Computed values

[r²SCAN+rVV10] monoclinic Cs2HfCl4F2 [C2/m, #12]: ΔH_f = -2.8 eV/atom
[r²SCAN+D4] trigonal La2RhBr2 [P-3m1, #164]: ΔH_f = -1.5 eV/atom
[r²SCAN] tetragonal Sm3Mg2In [P4/mmm, #123]: ΔH_f = -0.3 eV/atom
[r²SCAN+rVV10] chalcopyrite ZnGeSb2: ΔH_f = 0.0 eV/atom
[r²SCAN+U] triclinic SrV2(PO4)2F2 [P1, #1]: ΔH_f = -2.9 eV/atom
[r²SCAN+rVV10] K2SnSe3 [P-1]: ΔH_f = -1.0 eV/atom
[HSEsol] tetragonal ordered In0.75Al0.25P [I-42m, #121]: ΔH_f = -0.4 eV/atom
[r²SCAN] hexagonal Ti2Co12P7 [P-6, #174]: ΔH_f = -0.7 eV/atom